Formula; System; Method; Remark; Result
N-on-O substitution close to the Al2O3/Al0.25Ga0.75N(0001) heterointerface; 2.9 Å deep in a-Al2O3 on N-face Al0.25Ga0.75N (000-1), interface 2, 3 Al neighbours; TASK; "one site in one model; not converged with the cell's size; its depth differs with its charge; the same calculation in HSE06 missed its lab check"; Et − Ev (+2/0), Al0.25Ga0.75N 0.24 eV
interstitial O near the interface of SiO2 on the polar faces of Al0.25Ga0.75N; 0.5 Å into the amorphous SiO2 from interface 2, the N face, (000-1), of Al0.25Ga0.75N against SiO2, bonded to 1 Ga + 1 Si at charge +2, bonded to 1 Ga + 1 Si at charge -2; HSE; "one site in one model; a metastable level; includes a wider rearrangement of the stack; an unsure charge correction; its depth differs with its charge; this method missed its lab check"; "Et − Ev (-1/-2), Al0.25Ga0.75N 1.02 eV; EC − Et (-1/-2, Al0.25Ga0.75N) 2.69 eV; thermodynamic transition level ε(-1/-2) relative to the valence band maximum of amorphous SiO2 1.88 eV; E_CBM(a-SiO2) − ε(-1/-2) 5.60 eV"
interfacial N dangling bond backed by two Si and one Ga, with F added, in Si3N4 on the polar faces of Al0.25Ga0.75N; 1.3 Å inside a-Si3N4, from interface 1, the metal face (0001) of Al0.25Ga0.75N against Si3N4; r²SCAN; "one site in one model; one charge is only metastable; the glass itself may hold the carrier; a lower structure may be missing; the passivant also bonds to other atoms; the passivant doesn't stay bonded at the defect; the defect moves or rebonds away from this site; the same calculation in HSE06 missed its lab check"; Et − Ev (0/-1), Al0.25Ga0.75N -0.35 eV